According to r2SCAN, the (211) surface of SrF2 [Fm-3m] (fluorite-type structure, 15.4 Å slab, relaxed in the 1×1 cell, cut between atomic planes 1.18 Å apart, with Sr and F outermost on both sides, for the outermost F atom) (remark: the clean faces are a reconstruction, which may need heat to form) has an outward displacement from the bulk site of 1.03 Å, a lateral displacement from the bulk site of 2.88 Å, a Bader charge of -0.86 e and a shortest F-Sr distance of 2.361 Å. According to PBEsol, HfO2 + 6.25 at.% Lu (cation basis), orthorhombic Pbca, antipolar, with 1.56% of O sites empty to balance the dopant charge (εxx = εyy = 0% referred to the polar phase's (001) plane, this phase's own lowest-energy orientation, one SQS realization, Hf30Lu2O63) (remark: not checked against measurements) has an energy relative to the polar Pca21 film of -11.1 meV per formula unit.